We ran LDA on Ag7AuIn4 (P-6m2, #187) (pressure: 8 GPa) and found that its electronic density of states near the Fermi level (within about 0.4 eV) is 0.222 states/eV per atom.
We ran GGA-PBE on Mg3Ru2 (P4132, #213) ((001) biaxial strain, ε∥ = +1%, ε⊥ = 0) and found that its electronic density of states near the Fermi level (within about 0.4 eV) is 0.540 states/eV per atom, its energy relative to the unstrained structure is 2.331 meV/atom and its average of the two in-plane principal stresses (tension taken as positive) is 2.291 GPa.